Calculated properties

With r2SCAN+rVV10, we obtain for BaAg2GeSe4 (space group I222) a modulus of rigidity of 16.2 GPa, an elastic modulus of 42.9 GPa, a Poisson's ratio ν of 0.33, a density ρ of 5.84 g/cm3, a B of 37.5 GPa and a universal elastic anisotropy (A_U) of 0.71. When BaAg2GeSe4 (I222) is measured, the density is 5.687 g/cm³ (orthorhombic, X-ray density).
With r2SCAN meta-GGA, we obtain for LiPuHfS4 (space group Imma) an electron band mass of 0.43 m₀.
With r2SCAN+U, we obtain for Ni3TeO6 (space group P21/c) an average net Bader charge per Ni atom of 1.36 e, an average net Bader charge per Te atom of 3.40 e and an average net Bader charge per O atom of -1.25 e.
With r2SCAN meta-GGA, we obtain for Mg2Ag3Sn2 (space group Immm) a bare Drude plasma energy of 6.60 eV, a minimum unscreened plasma energy over polarizations of 6.38 eV, an energy of the lowest plasmon mode of 11.02 eV, a LSPR quality factor −ε′/ε″ (λ = 633 nm) of 0.56, an opaque-surface solar absorptance α_sol of 28 % and a visible light transmittance of a 10 nm film of 25 %.
With r2SCAN meta-GGA, we obtain for Sc5Co4In (space group P4/mmm) (remark: metallic, and in good metals electrons carry most of the heat) a B/G ratio of 1.52, a longitudinal elastic wave velocity (v_l) of 5.51 km s⁻¹, a transverse sound velocity of 3.26 km s⁻¹, a mean acoustic wave velocity of 3.61 km s⁻¹, a Debye temperature θ_D of 418 K and a glass limit of κ_lat of 1.0 W m⁻¹ K⁻¹.
Calculations on Ti3SbN (space group Cmcm) with r2SCAN meta-GGA yield an imaginary part of the interband dielectric function at 3 eV of 12 and an imaginary part of the interband dielectric function at 5 eV of 11.
Calculations on HfNb2C2 (space group Immm) with r2SCAN meta-GGA yield a bare Drude plasma energy of 4.15 eV, a minimum unscreened plasma energy over polarizations of 2.57 eV, an energy of the lowest plasmon mode of 11.79 eV, an opaque-surface solar absorptance α_sol of 48 %, a visible light transmittance of a 10 nm film of 28 % and a hyperbolic bandwidth of 0.00 eV.
Calculations on RbCaGeBr5 (space group C2/c) with r2SCAN+rVV10 yield an energy separation between the two highest valence bands of 0.15 eV.
Calculations on Ba3AlGe3 (space group Imm2) with r2SCAN meta-GGA yield a bare Drude plasma energy of 2.37 eV, a minimum unscreened plasma energy over polarizations of 0.85 eV, an energy of the lowest plasmon mode of 10.75 eV, an opaque-surface solar absorptance α_sol of 59 %, a visible light transmittance of a 10 nm film of 33 % and a hyperbolic bandwidth of 0.04 eV.
Calculations on MnFePd14 (space group P4/mmm) with r2SCAN meta-GGA yield a theoretical band gap E_g of 0.00 eV.
With r2SCAN+U, we obtain for FeGeF6 (space group P-1) a second-order elastic constant C11 of 60.6 GPa, a second-order elastic constant C12 of -4.4 GPa, a second-order elastic constant C13 of 26.1 GPa, a second-order elastic constant C22 of 59.5 GPa, a second-order elastic constant C23 of 32.9 GPa and a second-order elastic constant C33 of 92.3 GPa.
Calculations on Sn3As4 (space group P-43m) with r2SCAN+rVV10 yield an electron band mass of 0.28 m₀.
Calculations on Rb2KCmF6 (space group P21/c) with r2SCAN meta-GGA yield a magnitude of e²qQ/h at the K site of 1.12 MHz and a highest nuclear quadrupole resonance frequency of potassium of 0.569 MHz.
Calculations on Y2RhAuAl4 (space group Amm2) with r2SCAN meta-GGA yield an intensity reflection coefficient at 450 nm of 48 %, an intensity reflection coefficient at 550 nm of 53 %, an intensity reflection coefficient at 633 nm of 57 % and an intensity reflection coefficient at 650 nm of 57 %.
Calculations on WAlP (space group I4mm) with r2SCAN meta-GGA yield a density of states at the Fermi level with spin-orbit coupling of 0.09 per eV per atom and a cohesive energy per atom with spin-orbit coupling (SOC) of 5.16 eV per atom.
Calculations on NaLiCu2F8 (space group I422) with r2SCAN meta-GGA yield a bandgap (r2SCAN, SOC not included) of 1.67 eV.
Calculations on La3Cu2Al2 (space group Immm) with r2SCAN meta-GGA yield a second-order elastic constant C44 of 26.0 GPa, a second-order elastic constant C55 of 0.3 GPa and a second-order elastic constant C66 of 30.7 GPa.
Calculations on Ag4MgO6 (space group R-3m) with r2SCAN meta-GGA yield a B/G ratio of 4.01, a longitudinal elastic wave velocity (v_l) of 4.10 km s⁻¹, a transverse sound velocity of 1.77 km s⁻¹, a mean acoustic wave velocity of 2.00 km s⁻¹, a Debye temperature θ_D of 237 K and a glass limit of κ_lat of 0.67 W m⁻¹ K⁻¹.
Calculations on ZnIn2SnO6 (space group R3) with r2SCAN meta-GGA yield a n(Zn 3d) per atom summed over filled states of 10, a zinc 3d band centre (filled states only, valence band top at zero) of -3.93 eV, a n(In 5s) per atom summed over filled states of 0.6, an indium 5s band centre (filled states only, valence band top at zero) of -4.68 eV, a n(In 5p) per atom summed over filled states of 0.7 and an indium 5p band centre (filled states only, valence band top at zero) of -2.96 eV.
Calculations on La3Pd4Ge4 (space group Immm) with r2SCAN meta-GGA yield a bare Drude plasma energy of 3.43 eV, a minimum unscreened plasma energy over polarizations of 2.63 eV, an energy of the lowest plasmon mode of 12.70 eV, an opaque-surface solar absorptance α_sol of 48 %, a visible light transmittance of a 10 nm film of 43 % and a hyperbolic bandwidth of 0.00 eV.
Calculations on Ag5AuGa2 (space group Immm) with r2SCAN meta-GGA yield an average QTAIM atomic volume of Ag of 17.1 Å³, an average QTAIM atomic volume of Au of 21.1 Å³ and an average QTAIM atomic volume of Ga of 14.8 Å³.
With r2SCAN meta-GGA, we obtain for MnPd3Al (space group Cmcm) a magnetic moment of 0.00 μB per atom.
Calculations on MnNbTe2 (space group Cmce) with r2SCAN+rVV10 yield a n(Te 5p) per atom summed over filled states of 4.3 and a band center ε_5p − E_F of occupied Te states of -3.54 eV.
Calculations on Mn2SnF6 (space group P-31m) with r2SCAN+U yield a bulk modulus B_0 of 66 GPa.